Computed values

Formula & Symmetry & System & Method & Remark & Result \\
\hline
InPSeS₃ & P1 & holes in the valence band & r2SCAN with spin–orbit coupling & - & thermopower at 600 K for a doping level of 1e+18 cm⁻³ 615 μV K⁻¹; thermopower at 600 K for a doping level of 1e+19 cm⁻³ 418 μV K⁻¹; thermopower at 600 K for a doping level of 1e+20 cm⁻³ 240 μV K⁻¹; thermopower at 600 K for a doping level of 1e+21 cm⁻³ 127 μV K⁻¹ \\
Pt₃CdO₆ & Cmmm & 600 K & r2SCAN meta-GGA & - & lattice thermal conductivity κ_L of an individual 100 nm crystallite along the a axis 9.0 W/mK; b-axis lattice thermal conductivity of a single 100 nm grain 8.2 W/mK; lattice contribution to the thermal conductivity along c within one grain of size 100 nm 14 W/mK \\
RhCa₂SbO₆ & P2₁/c & - & r2SCAN meta-GGA & - & RMS atomic displacement (Sb, a axis, 298 K) 0.053 angstrom; rms vibrational amplitude of Sb in the b direction at 298 K 0.052 angstrom; root-mean-square displacement of antimony along the c axis at 298 K 0.053 angstrom; RMS atomic displacement (O, a axis, 298 K) 0.078 angstrom; rms vibrational amplitude of O in the b direction at 298 K 0.079 angstrom; root-mean-square displacement of oxygen along the c axis at 298 K 0.081 angstrom \\
V2O3F & Cmcm & at 300 K & r2SCAN+U & - & percentage ratio of third-order to harmonic forces under classical thermal sampling 15; Γ_4ph as a percentage of Γ_total for heat-carrying phonons 4; Wigner coherence term as a percentage of total κ_L 2 \\
Sr(OH)₂·H₂O & Pmc2₁ & holes in the valence band & HSE06 with spin–orbit coupling & - & thermopower at room temperature for a doping level of 1e+18 cm⁻³ 686 μV K⁻¹; thermopower at room temperature for a doping level of 1e+19 cm⁻³ 488 μV K⁻¹; thermopower at room temperature for a doping level of 1e+20 cm⁻³ 292 μV K⁻¹; thermopower at room temperature for a doping level of 1e+21 cm⁻³ 120 μV K⁻¹ \\
sodium thiosulphate & P2₁/c & - & r2SCAN meta-GGA & - & centroid of the Na-projected phonon DOS 164 1/cm; centroid of the S-projected phonon DOS 426 1/cm; centroid of the O-projected phonon DOS 484 1/cm \\
NiPdF6 & R-3 & - & r2SCAN+U and HSE06 & - & highest LO frequency of the IR-active modes 652 1/cm \\
dolomite-type SrSnB₂O₆ & - & holes in the valence band & r2SCAN with spin–orbit coupling & - & thermopower at room temperature for a doping level of 1e+18 cm⁻³ 754 μV K⁻¹; thermopower at room temperature for a doping level of 1e+19 cm⁻³ 556 μV K⁻¹; thermopower at room temperature for a doping level of 1e+20 cm⁻³ 358 μV K⁻¹; thermopower at room temperature for a doping level of 1e+21 cm⁻³ 169 μV K⁻¹ \\
CdCu₂SiTeSe₃ & Cm & 300 K & r2SCAN meta-GGA & - & median mean free path of heat-carrying phonons 150 nm; median group velocity v_g of the heat carriers 2.0 km/s; median relaxation time of heat-carrying phonons 53 ps \\
2H-lanthanum dibromide & - & 600 K & r2SCAN+rVV10 & - & phonon frequency below which 50% of the heat is carried for a grain size of 100 nm 47 1/cm; phonon frequency below which 90% of the heat is carried for a grain size of 100 nm 92 1/cm \\
Sr2TaN3 & C2/c & - & r2SCAN meta-GGA & - & heat capacity per unit mass at room temperature 0.309 J/g·K \\
RuSnSbO₆ & P4₂nm & - & r2SCAN meta-GGA & - & largest phonon frequency in the Brillouin zone 759 1/cm; average phonon wavenumber 392 1/cm; first-moment Debye temperature 752 K; widest phononic band gap 94 1/cm; ZPE 72.9 meV/atom; specific heat at constant volume at 298 K 0.376 J/g·K \\
BaSbF₅ & Pbcm & 300 K & r2SCAN meta-GGA & - & lattice thermal conductivity along the a axis 0.76 W/mK; lattice thermal conductivity along the b axis 0.75 W/mK; lattice thermal conductivity along [001] 1.1 W/mK \\
ScCuBaS₃ & Cmcm & negative charge carriers (e⁻) & r2SCAN with spin–orbit coupling & The undoped crystal's own electrons and holes change the coefficient by 10 μV/K or more up to 10¹⁸ per cm³ at 900 K, and the second set's often at heavier doping and lower temperature too. Those values hang on the gap, and on giving electrons and holes the same relaxation time. r2SCAN usually makes a gap too narrow. HSE06 gives these bands a gap of 1.76 eV & thermopower at room temperature for a doping level of 1e+18 cm⁻³ -468 μV K⁻¹; thermopower at room temperature for a doping level of 1e+19 cm⁻³ -273 μV K⁻¹; thermopower at room temperature for a doping level of 1e+20 cm⁻³ -107 μV K⁻¹; thermopower at room temperature for a doping level of 1e+21 cm⁻³ -29 μV K⁻¹ \\
NiBa₃ON₂ & P4/mmm & - & r2SCAN meta-GGA & without LO-TO splitting & ω_max(Γ) 745 1/cm \\
Ca2TiO4 & I4/mmm & holes & HSE06 with spin–orbit coupling & - & thermopower at 900 K for a doping level of 1e+18 cm⁻³ 772 μV K⁻¹; thermopower at 900 K for a doping level of 1e+19 cm⁻³ 574 μV K⁻¹; thermopower at 900 K for a doping level of 1e+20 cm⁻³ 377 μV K⁻¹; thermopower at 900 K for a doping level of 1e+21 cm⁻³ 190 μV K⁻¹ \\